Simulation summary

bare monoclinic ZrO2(-111), C atom (in C12H10Co2O6; bonded to O, C and 2 Co) of reacted dicobalt hexacarbonyl tert-butylacetylene (rearranged), coverage 0.75 per nm² by PBEsol ΔSCF on r2SCAN+rVV10 geometries (remark: not checked against measurements; other products may be lower; less sure, as electrons probably drifted into a level that the hole pulls down) -> core-level C 1s binding-energy shift (relative to C bonded to O and Co in gaseous CCTBA, a mean over 6 such atoms) -1.46 eV
Ge in Fd-3m, Mn on Ge's site at the 90° Shockley partial, Burgers vector 1/6⟨112⟩, line along ⟨110⟩, glide plane (111), core structure: glide set, with the double-period reconstruction, one defect per 16.1 Å of line by DFT (r2SCAN) -> nearest-neighbour distance of Mn in the bulk, charge state -2 2.44 Å, net charge on the manganese atom from Löwdin population analysis, for the bulk defect with total charge -2 1.01 e, Hirshfeld μ(Mn), bulk site, charge state -2 4.19 Bohr magnetons
polar Pca2₁ ZrO2 with cation-site Sc and anion-site Cl fractions of 3.12% and 1.56% respectively, zero stress, single Zr31ScO63Cl SQS cell, homogeneous polarization switching with polar and spacer layers interchanged by HSE06 on r2SCAN+rVV10 geometries (remark: the band's highest image may be no saddle; another path to the same state is lower) -> calculated band gap (at the transition state) 6.1 eV
a free-standing (0001) film of 6 cation layers cut from wurtzite (P63mc) ZnO, 2×2 cell, with 3 × (Cl⁻ added on the positive face and H⁺ added on the negative face) per 36 Å² cell by r2SCAN+rVV10 (remark: not checked against measurements; unsure, as the film's gap is nearly or fully closed in r2SCAN+rVV10; rough) -> triplet energy relative to the singlet 0.8 eV
wurtzite aluminum nitride in P63mc, hexagonal, complex of aluminum-site magnesium and aluminum-site lithium (MgAl–LiAl), most favourable atomic arrangement for each defect charge by DFT (r2SCAN) (remark: not checked against measurements) -> relaxation volume in charge state -1 with the Fermi level at the valence band maximum 8.7 Å³, relaxation volume at charge -1, Fermi level at the bottom of the conduction band 1.9 Å³, gradient of formation energy against tensile biaxial strain, (001) plane, charge -1, p-type limit (EF at VBM) -335 meV/%, rate of change of the formation energy with uniaxial-stress tensile strain along [100], q = -1, Fermi energy at the valence band edge, lowest value over orientations -145 meV/%, max. dE_f/dε over orientations (uniaxial stress ∥ [100], tensile ε > 0, q = -1, EF = E_VBM) -107 meV/%
amorphous oxide of In and Zn in the atomic ratio 1:2, O atom (bonded to 2 In and 2 Zn; 2.77 Å from the defect) at an O vacancy holding two H (charge 0; as two H on metals; the missing O was bonded to 1 In and 3 Zn; nearest metals Zn at 1.9 Å, Zn at 2.0 Å, In at 2.1 Å, Zn at 2.7 Å and Zn at 2.9 Å) by DFT (r2SCAN) (remark: such values missed their lab check; a learned potential made the glass; the sign means little, as η is near 1) -> C_Q (e²qQ/h) of ¹⁷O 2.78 MHz, asymmetry ηQ of the quadrupole coupling tensor 0.98
amorphous In2O3, In atom (with a share of the trapped electrons; neighbours O at 2.08, 2.08, 2.19 and 2.25 Å; nearest metal In at 2.88 Å; 1.7 Å from the defect) at an O vacancy (charge 0; the missing O was bonded to 4 In; nearest metals In at 1.7 Å, In at 2.2 Å, In at 2.3 Å, In at 2.6 Å and In at 3.8 Å) by r2SCAN ΔSCF (remark: not checked against measurements; a learned potential made the glass; it may ionize in a larger cell; includes a lasting rearrangement of the glass) -> EB(In 3d) − ⟨EB(In 3d, defect-free film)⟩ -0.49 eV
H interstitial near the SiO2/GaN(1-100) interface, host a-SiO2, depth from interface 2: 3.5 Å, bonded neighbors: 1 O at q = +1, 1 Si at q = -1 by hybrid DFT (HSE06) (remark: one site in one model; one charge is only metastable; its depth differs with its charge; this method missed its lab check) -> defect transition level (+1/0) above EV of GaN 4.60 eV, trap level (+1/0) below EC of GaN -1.39 eV, +1/0 CTL referenced to the VBM of amorphous SiO2 5.76 eV, conduction band minimum of amorphous SiO2 minus the (+1/0) charge transition level 1.71 eV